Calculated properties

Substitutional copper on the zirconium site in triclinic ordered Hf$_{0.5}$Zr$_{0.5}$O$_{2}$ [#2] (chemically ordered alloy) was studied in DD-RSH-CAM (remark: less sure for a partly filled d or f shell; this method missed its lab check), where its (+1/−2) transition level above the valence band equals 1.90 eV, its (+1/−2) transition level below the conduction band equals 4.62 eV, its (−2/−3) triple acceptor level above the valence band equals 5.79 eV and its (−2/−3) triple acceptor level below the conduction band equals 0.73 eV. Within HSE06 hybrid DFT, an interstitial cobalt atom in zincblende ZnTe (remark: a lower state may be missing; spin-orbit coupling matters here, and is left out; less sure for a partly filled d or f shell; a charge may not be stable; this method missed its lab check) is found to have a (+1/0) donor level above the valence band of 2.24 eV, a (+1/0) donor level below the conduction band of 0.09 eV, a (0/−1) acceptor level above the valence band of 2.24 eV and a (0/−1) acceptor level below the conduction band of 0.08 eV. An interstitial chlorine atom in cubic diamond (C) was studied in DD-RSH-CAM (remark: a lower state may be missing; this method missed its lab check), where its (+1/0) donor level above the valence band equals 2.10 eV, its (+1/0) donor level below the conduction band equals 3.46 eV, its (0/−1) acceptor level above the valence band equals 3.22 eV and its (0/−1) acceptor level below the conduction band equals 2.34 eV. Within HSE06 hybrid DFT, Ru replacing one Pd atom in isolated 1L pentagonal PdSe$_{2}$ (remark: such values missed their lab check) is found to have a (+1/0) donor level above the valence band of -0.19 eV, a (+1/0) donor level below the conduction band of 2.40 eV, an ε(+1/0) − E$_{vac}$ of -6.17 eV, a (0/−1) acceptor level above the valence band of 1.68 eV, a (0/−1) acceptor level below the conduction band of 0.53 eV and an ε(0/-1) − E$_{vac}$ of -4.29 eV. Within r2SCAN+rVV10 with HSE06 band edges, an interstitial tantalum atom in 2H-WS$_{2}$ [#194] (remark: a lower state may be missing; spin-orbit coupling matters here, and is left out; less sure for a partly filled d or f shell) is found to have a (+2/0) transition level above the valence band of 1.15 eV, a (+2/0) transition level below the conduction band of 0.43 eV, a (0/−1) acceptor level above the valence band of 1.43 eV and a (0/−1) acceptor level below the conduction band of 0.15 eV. Within r2SCAN meta-GGA, an extra Zn atom in hydrogenated amorphous silicon carbide (SiC:H) with 42% H (mean over cells' lowest sites) (remark: not checked against measurements; the glass is a bond-switching model; charge or spin leaves the guest in some cells; a charge between them is left out, as it didn't stay on the guest) is found to have a (+2/0) transition level above the valence band of 0.09 eV. Within HSE06 hybrid DFT, substitutional gold on the gallium site in alpha-Ga$_{2}$O$_{3}$ [#167] (remark: spin-orbit coupling matters here, and is left out; less sure for a partly filled d or f shell; the host's gap may be too narrow) is found to have a (−1/−2) double acceptor level above the valence band of 3.52 eV and a (−1/−2) double acceptor level below the conduction band of 1.11 eV. Within DD-RSH-CAM, substitutional molybdenum on the yttrium site in C-type Y$_{2}$O$_{3}$ (lattice site of multiplicity 8 and Wyckoff letter a, bonded to 6 O, bond lengths averaging 2.28 Å) (remark: less sure for a partly filled d or f shell; the host's gap may be too wide) is found to have a (+3/+2) triple donor level above the valence band of 2.59 eV, a (+3/+2) triple donor level below the conduction band of 4.49 eV, a (+2/+1) double donor level above the valence band of 3.29 eV, a (+2/+1) double donor level below the conduction band of 3.79 eV, a (+1/0) donor level above the valence band of 4.01 eV and a (+1/0) donor level below the conduction band of 3.07 eV.